## Ta2MoGe2Si4 in C2
PBEsol+DMFT results
largest lasting moment of a d shell in the paramagnet: 0.096 μB
largest instantaneous moment of a d shell: 1.722 μB
mass enhancement of the quasiparticles: 1.028

## Pd3TeSe5 in R3
PBEsol+DMFT results
largest lasting moment of a d shell in the paramagnet: 0.028 μB
largest instantaneous moment of a d shell: 0.926 μB
mass enhancement of the quasiparticles: 1.033